Simulation summary

* Al3 In1 P4 (space group P-43m), cobalt incorporated on the aluminum sublattice (Co_Al), an ordered alloy: HSE06 closest cobalt–phosphorus distance, charge state +1 2.33 angstrom, distance of the Co atom from the lattice site, charge +1 0.01 angstrom, closest cobalt–phosphorus distance, charge state 0 2.35 angstrom, distance of the Co atom from the lattice site, charge 0 0.01 angstrom, closest cobalt–phosphorus distance, charge state -1 2.37 angstrom, distance of the Co atom from the lattice site, charge -1 0.01 angstrom